At the r2SCAN on HSE06 geometries level, La on Hf's site next to Lu on Hf's site in monoclinic HfO2 [P21/c] (charge -1, spin 1/2, about C1 symmetry, nucleus: Lu with 7 O at 2.13 to 2.47 Å, part of the defect, 2.14 Å from the atom with the most spin) (remark: this charge is never the stable one; the isotropic part lacks core polarization) shows an isotropic hyperfine constant a_iso of lutetium-175 of -39.9 MHz and an anisotropic ¹⁷⁵Lu hyperfine constant b (A∥ = a + 2b) of 4.68 MHz.